| crystal | space group | case | theory | calculated band gap [eV] |
|---|---|---|---|---|
| Mn$_{3}$CoNi$_{4}$ | No. 123 | +3% isotropic strain within the (001) plane | PBEsol | 0.00 |